Calculated properties

Q: What does r2SCAN give for KThF4 [Pm]?
A: The formation energy is -3.63 eV per atom.

Q: What does r2SCAN give for LiSrBi [Pnma]?
A: The formation energy is -1.01 eV per atom.

Q: What does PBE give for MoSCl [F-43m]?
A: The formation energy is -0.92 eV per atom.

When ZrPt3 (P63/mmc) is measured, the formation enthalpy is -552 kJ/mol (298 K).
Q: What does r2SCAN give for L12 ZrPt3?
A: The formation energy is -1.10 eV per atom.

Task: estimate the PBE result for Th2RuSi3 [Fmmm].
Answer: formation energy -0.82 eV per atom

Task: estimate the r2SCAN result for Mg3Fe9Cr4O24 [P1].
Answer: formation energy -2.00 eV per atom

Q: What does r2SCAN give for Sr2VReO6 [Fm-3m]?
A: The formation energy is -2.70 eV per atom.

Q: What does PBE give for AgSn2Se3 [C2/m]?
A: The formation energy is -0.32 eV per atom.

Task: estimate the r2SCAN result for CsZnPO4 [Pna21].
Answer: formation energy -2.31 eV per atom

Q: What does r2SCAN give for Na2CrMoS4 [P2/m]?
A: The formation energy is -1.13 eV per atom.

Q: What does r2SCAN give for TlCoO2 [R32]?
A: The formation energy is -0.98 eV per atom.

Q: What does r2SCAN give for SrCuFeF7 [C2/c]?
A: The formation energy is -2.83 eV per atom.

Q: What does r2SCAN+rVV10 give for ordered TiSe0.6S1.4 [Cm]?
A: The formation energy is -1.45 eV per atom.

Task: estimate the r2SCAN result for Ca5CdPb3 [P-62m] (non-spin-polarized).
Answer: formation energy -0.61 eV per atom

Q: What does PBE give for Cs2KNbSn5 [Cmcm]?
A: The formation energy is -0.20 eV per atom.

Q: What does r2SCAN give for CsKCoO3 [Ama2]?
A: The formation energy is -1.46 eV per atom.

Q: What does HSE06 give for Li6NBrCl2 [C2/m]?
A: The formation energy is -1.26 eV per atom.

Q: What does HSE06 give for SiPN3 [Cc]?
A: The formation energy is -0.74 eV per atom.

Q: What does r2SCAN+rVV10 give for Sr2GeTcO6 [P4/mcc]?
A: The formation energy is -2.49 eV per atom.

Task: estimate the r2SCAN result for CoOsAs4 [P2/m].
Answer: formation energy -0.26 eV per atom

Task: estimate the PBE result for Pt13Ga5 [C2/m].
Answer: formation energy -0.45 eV per atom

Measurements on LiC (Immm) find a formation enthalpy of -59 kJ/mol for Li2C2.
Q: What does r2SCAN give for LiC [Immm]?
A: The formation energy is -0.08 eV per atom.

Task: estimate the HSE06 result for LiCo2O4 [I41/amd].
Answer: formation energy -1.40 eV per atom

Experimentally, BaCl2 (Pnma) has a formation enthalpy of -860 kJ/mol (standard enthalpy, from Born-Haber cycle data).
Q: What does r2SCAN+rVV10 give for orthorhombic BaCl2 [Pnma]?
A: The formation energy is -3.03 eV per atom.